DFT results

Crystal; Space group; System; Method; Result
orthorhombic NbRuO₄; #65; (100) slab, slab thickness = 9.7 Å; GGA-PBE; electronic density of states near the Fermi level (within about 0.2 eV) 0.788 states/eV per atom
Al₂Pt; -; slab model of the (110) surface, roughly 8 Å in thickness, outermost Al sites occupied by In; r²SCAN; electronic density of states near the Fermi level (within about 0.2 eV) 0.433 states/eV per atom
ZrWC2; P-6m2; (11-20) surface, 4.6 Å film; AM05; electronic density of states near the Fermi level (within about 0.2 eV) 0.790 states/eV per atom
orthorhombic NiCoSi₂; #25; (110) slab, slab thickness = 8.6 Å; r2SCAN+rVV10; "electronic density of states near the Fermi level (within about 0.2 eV) 0.466 states/eV per atom; spin polarisation in the vicinity of the Fermi level -25.72 %; largest local magnetic moment (spin contribution) 0.620 μ_B"
MnFePdNi; P4mm; (110) surface, 3.8 Å film; r²SCAN; "electronic density of states near the Fermi level (within about 0.2 eV) 0.736 states/eV per atom; spin polarisation in the vicinity of the Fermi level -59.01 %; largest local magnetic moment (spin contribution) 4.108 μ_B"
trigonal VSe₂; #164; isolated sheet, thickness 1 layer; rev-vdW-DF2; electronic density of states near the Fermi level (within about 0.2 eV) 0.862 states/eV per atom
orthorhombic CoScSi; #62; (010) slab, slab thickness = 7.9 Å; GGA-PBE; electronic density of states near the Fermi level (within about 0.2 eV) 0.894 states/eV per atom
rhombohedral Al₃Cu₂; #166; -; GGA-PBE; electronic density of states near the Fermi level (within about 0.2 eV) 0.329 states/eV per atom
Ga2Al2N3As; Cm; -; GGA-PBE; electronic density of states near the Fermi level (within about 0.2 eV) 0.064 states/eV per atom
TiCo2Al; P4/mmm; -; GGA-PBE; "electronic density of states near the Fermi level (within about 0.2 eV) 0.699 states/eV per atom; mean Fermi velocity ⟨vF⟩ 2.773 10⁵ m/s"
orthorhombic ZrHf₂C₃; #71; (001) slab, slab thickness = 9.9 Å; GGA-PBE; electronic density of states near the Fermi level (within about 0.2 eV) 0.324 states/eV per atom
cubic ordered Ta₀.₂₅Nb₀.₇₅; #225; (110) slab, slab thickness = 4.7 Å; WC; electronic density of states near the Fermi level (within about 0.2 eV) 1.411 states/eV per atom
Pt2GeSi; Pmma; (100) surface, 7.5 Å film; revPBE; electronic density of states near the Fermi level (within about 0.2 eV) 0.282 states/eV per atom
Ir3Rh; I4/mmm; -; GGA-PBE; "electronic density of states near the Fermi level (within about 0.2 eV) 0.995 states/eV per atom; mean Fermi velocity ⟨vF⟩ 5.615 10⁵ m/s"
rhombohedral TlYbSSe; #160; (112̄0) slab, slab thickness = 6.3 Å; GGA-PBE; electronic density of states near the Fermi level (within about 0.2 eV) 0.633 states/eV per atom
AgAl; R-3m; (11-20) surface, 7.4 Å film; GGA-PBEsol; electronic density of states near the Fermi level (within about 0.2 eV) 0.320 states/eV per atom